crystal  symmetry  functional  result
magnesium monosulfide (MgS)  R3m  r2SCAN meta-GGA  11 component of the elastic stiffness tensor in Voigt notation 91.2 GPa; 12 component of the elastic stiffness tensor in Voigt notation 49.5 GPa; 13 component of the elastic stiffness tensor in Voigt notation 41.2 GPa; 33 component of the elastic stiffness tensor in Voigt notation 93.4 GPa; 44 component of the elastic stiffness tensor in Voigt notation 19.3 GPa; 14 component of the elastic stiffness tensor in Voigt notation 3.5 GPa
Ba1 N4 Ta2  Cc  r2SCAN meta-GGA  46 component of the elastic stiffness tensor in Voigt notation -0.2 GPa
Cu1 P3 Si2  Cc  r2SCAN meta-GGA  44 component of the elastic stiffness tensor in Voigt notation 56.6 GPa; 55 component of the elastic stiffness tensor in Voigt notation 56.9 GPa; 66 component of the elastic stiffness tensor in Voigt notation 73.5 GPa; 15 component of the elastic stiffness tensor in Voigt notation 16.1 GPa; 25 component of the elastic stiffness tensor in Voigt notation -17.7 GPa; 35 component of the elastic stiffness tensor in Voigt notation -0.8 GPa
Al3 N4 Sc1  Cm  r2SCAN meta-GGA  46 component of the elastic stiffness tensor in Voigt notation 1.0 GPa
Hg1 S1 Se1 Zn1  R3m  r²SCAN+rVV10 and r²SCAN  11 component of the elastic stiffness tensor in Voigt notation 93.5 GPa; 12 component of the elastic stiffness tensor in Voigt notation 49.9 GPa; 13 component of the elastic stiffness tensor in Voigt notation 46.6 GPa; 33 component of the elastic stiffness tensor in Voigt notation 111 GPa; 44 component of the elastic stiffness tensor in Voigt notation 16.7 GPa; 14 component of the elastic stiffness tensor in Voigt notation -7.4 GPa
Ba1 S3 Te1  Pna2₁  r²SCAN+rVV10 and r²SCAN  11 component of the elastic stiffness tensor in Voigt notation 42.3 GPa; 12 component of the elastic stiffness tensor in Voigt notation 24.1 GPa; 13 component of the elastic stiffness tensor in Voigt notation 16.4 GPa; 22 component of the elastic stiffness tensor in Voigt notation 35.8 GPa; 23 component of the elastic stiffness tensor in Voigt notation 21.2 GPa; 33 component of the elastic stiffness tensor in Voigt notation 68.7 GPa
double perovskite NaGdMgWO₆  -  r²SCAN and HSE06  44 component of the elastic stiffness tensor in Voigt notation 80.3 GPa; 55 component of the elastic stiffness tensor in Voigt notation 78.9 GPa; 66 component of the elastic stiffness tensor in Voigt notation 78.9 GPa; 15 component of the elastic stiffness tensor in Voigt notation 4.1 GPa; 25 component of the elastic stiffness tensor in Voigt notation -1.2 GPa; 35 component of the elastic stiffness tensor in Voigt notation 6.5 GPa
ZnInAlTe4  I-4  r²SCAN+rVV10 and r²SCAN  11 component of the elastic stiffness tensor in Voigt notation 50.2 GPa; 12 component of the elastic stiffness tensor in Voigt notation 22.5 GPa; 13 component of the elastic stiffness tensor in Voigt notation 27.6 GPa; 33 component of the elastic stiffness tensor in Voigt notation 49.5 GPa; 44 component of the elastic stiffness tensor in Voigt notation 27.8 GPa; 66 component of the elastic stiffness tensor in Voigt notation 24.3 GPa
Cu3 Nb1 S1 Te3  R3m  r²SCAN+rVV10 and r²SCAN  11 component of the elastic stiffness tensor in Voigt notation 85.6 GPa; 12 component of the elastic stiffness tensor in Voigt notation 27.9 GPa; 13 component of the elastic stiffness tensor in Voigt notation 20.8 GPa; 33 component of the elastic stiffness tensor in Voigt notation 62.7 GPa; 44 component of the elastic stiffness tensor in Voigt notation 24.9 GPa; 14 component of the elastic stiffness tensor in Voigt notation 2.1 GPa
K3BiS3  P213  r²SCAN+rVV10 and r²SCAN  11 component of the elastic stiffness tensor in Voigt notation 37.5 GPa; 12 component of the elastic stiffness tensor in Voigt notation 9.9 GPa; 44 component of the elastic stiffness tensor in Voigt notation 9.9 GPa
B6 Ga1 O12 P1 Zn3  R3m  r2SCAN meta-GGA  11 component of the elastic stiffness tensor in Voigt notation 331 GPa; 12 component of the elastic stiffness tensor in Voigt notation 133 GPa; 13 component of the elastic stiffness tensor in Voigt notation 129 GPa; 33 component of the elastic stiffness tensor in Voigt notation 338 GPa; 44 component of the elastic stiffness tensor in Voigt notation 96.0 GPa; 14 component of the elastic stiffness tensor in Voigt notation 9.0 GPa
silver metagermanate (Ag₂GeO₃)  Cmc2₁  r2SCAN meta-GGA  44 component of the elastic stiffness tensor in Voigt notation 42.4 GPa; 55 component of the elastic stiffness tensor in Voigt notation 16.2 GPa; 66 component of the elastic stiffness tensor in Voigt notation 11.1 GPa
Ge1 N1 O2  Pm  r²SCAN+rVV10 and r²SCAN  44 component of the elastic stiffness tensor in Voigt notation 5.9 GPa; 55 component of the elastic stiffness tensor in Voigt notation 10.8 GPa; 66 component of the elastic stiffness tensor in Voigt notation 14.3 GPa; 15 component of the elastic stiffness tensor in Voigt notation 1.4 GPa; 25 component of the elastic stiffness tensor in Voigt notation 3.3 GPa; 35 component of the elastic stiffness tensor in Voigt notation -2.2 GPa
lithium indium pyrophosphate (LiInP₂O₇)  P2₁  r2SCAN meta-GGA  46 component of the elastic stiffness tensor in Voigt notation -9.4 GPa
Ba2 O9 V3  P2₁  PBEsol+U  44 component of the elastic stiffness tensor in Voigt notation 31.4 GPa; 55 component of the elastic stiffness tensor in Voigt notation 33.9 GPa; 66 component of the elastic stiffness tensor in Voigt notation 34.5 GPa; 15 component of the elastic stiffness tensor in Voigt notation 0.1 GPa; 25 component of the elastic stiffness tensor in Voigt notation -3.0 GPa; 35 component of the elastic stiffness tensor in Voigt notation -4.0 GPa
niobium oxydibromide (NbOBr₂)  C2  r²SCAN+rVV10 and r²SCAN  44 component of the elastic stiffness tensor in Voigt notation 23.5 GPa; 55 component of the elastic stiffness tensor in Voigt notation 18.3 GPa; 66 component of the elastic stiffness tensor in Voigt notation 12.7 GPa; 15 component of the elastic stiffness tensor in Voigt notation -3.9 GPa; 25 component of the elastic stiffness tensor in Voigt notation -0.8 GPa; 35 component of the elastic stiffness tensor in Voigt notation -15.6 GPa